Computed values

## GaP [F-43m], recoiling P atom, bonded to 4 Ga, 144-atom cell at 0 K, kicked along [0.32 -0.48 1], 26° from pointing at a bonded neighbour, on a line that passes 1.0 Å from the Ga atom 2.1 Å ahead, one trajectory after a recoil of 39.1 eV
r2SCAN molecular dynamics results
number of gallium vacancies remaining: 0.00
number of phosphorus vacancies remaining: 0.00
total number of atoms left in interstitial, off-lattice or antisite positions: 3
number of same-species replacements: 1
final displacement of the primary knock-on atom: 6.8 Å